Calculated properties

[r2SCAN+U] CuNi2O6Te [P1, #1], for T = 600 K: lattice thermal conductivity (a) = 4.4 W/(m K), lattice thermal conductivity (b) = 4.0 W/(m K), lattice thermal conductivity (c) = 4.2 W/(m K)
[r2SCAN+U] CaNiGe2O6 [C2/c], at 300 K: lattice thermal conductivity (a) = 5.3 W/(m K), lattice thermal conductivity (b) = 4.6 W/(m K), lattice thermal conductivity (c) = 7.1 W/(m K)
[DFT (r2SCAN)] strontium magnesium silicide SrMg3Si2 [C2/m, #12], for T = 600 K (remark: metallic, and in good metals electrons carry most of the heat; the lattice part leaves out scattering by electrons, so may be too high): lattice thermal conductivity = 1.2 W/(m K), isotopically pure lattice thermal conductivity = 1.2 W/(m K), lattice thermal conductivity in 100 nm grains = 1.1 W/(m K), lattice thermal diffusivity = 0.69 mm²/s, isochoric heat capacity = 1.78 MJ/(m³ K), heat capacity weighted anharmonic linewidth percent of frequency = 4.8
[DFT (r2SCAN)] Ge2O7SrTi [C2, #5], for T = 300 K: lattice thermal conductivity (a) = 3.5 W/(m K), lattice thermal conductivity (b) = 2.7 W/(m K), lattice thermal conductivity (c) = 3.9 W/(m K)
[DFT (r2SCAN)] LiAuF4 (lithium tetrafluoroaurate) [C2/c, #15], for T = 300 K: lattice thermal conductivity (a) = 2.4 W/(m K), lattice thermal conductivity (b) = 1.2 W/(m K), lattice thermal conductivity (c) = 2.4 W/(m K)
[DFT (r2SCAN)] B2Mg3O8Pd [C2/m, #12], for T = 600 K: lattice thermal conductivity = 11 W/(m K), isotopically pure lattice thermal conductivity = 11 W/(m K), lattice thermal conductivity in 100 nm grains = 8.5 W/(m K), lattice thermal diffusivity = 3.0 mm²/s, isochoric heat capacity = 3.70 MJ/(m³ K), heat capacity weighted anharmonic linewidth percent of frequency = 2.0
[DFT (r2SCAN)] PbO2 (lead dioxide) [Pnma, #62], for T = 600 K: lattice thermal conductivity (a) = 2.2 W/(m K), lattice thermal conductivity (b) = 3.3 W/(m K), lattice thermal conductivity (c) = 3.0 W/(m K)
[DFT (r2SCAN)] Nb3Cr3C [Fd-3m], at 300 K (remark: metallic, and in good metals electrons carry most of the heat; the lattice part leaves out scattering by electrons, so may be too high): lattice thermal conductivity = 16 W/(m K), isotopically pure lattice thermal conductivity = 17 W/(m K), lattice thermal conductivity in 100 nm grains = 7.9 W/(m K), lattice thermal diffusivity = 6.1 mm²/s, isochoric heat capacity = 2.61 MJ/(m³ K), heat capacity weighted anharmonic linewidth percent of frequency = 0.19